Calculated properties

Q: What does DFT (PBEsol) give for P$_{\mathrm{Ge}}$ (next to 1 Ge and 3 Sn) in rhombohedral SnGe$_3$ (space group R3m) (site fraction 1/21)?
A: The unit-cell parameter a is 4.168 Å, the unit cell dimension c is 20.54 Å, the average of the 4 shortest interatomic distances from the doping site is 2.532 Å and the ΔV$_{atom}$/V$_{atom}$ is -0.069 %.

Task: estimate the DFT (PBEsol) result for V$_{\mathrm{N}}^{×}$ in cubic Mg$_3$NH$_3$ (space group Pm$\bar{3}$m) (56 atoms per supercell).
Answer: maximum atom-resolved spin moment 0.020 μ_B